Within r²SCAN, a Ga atom (bonded to 4 O; 3.83 Å from the defect) at interstitial H (charge -1; as H on metal; nearest metals Ga at 1.5 Å, Ga at 2.5 Å, Ga at 2.8 Å, Ga at 3.0 Å and Ga at 3.1 Å) in amorphous Ga-Zn mixed oxide with a molar Ga-to-Zn ratio of 2:1 (remark: not checked against measurements; a learned potential made the glass; usually not the lowest form at this charge; without the cell's charged background, about 0.2 eV higher per unit of positive charge; with the core hole its sign may differ) is found to have a Ga 1s BE shift (initial state only) vs. mean Ga BE of the defect-free film of 0.09 eV and a Ga 1s BE shift (initial state only, same atom, defective minus pristine) of 0.05 eV.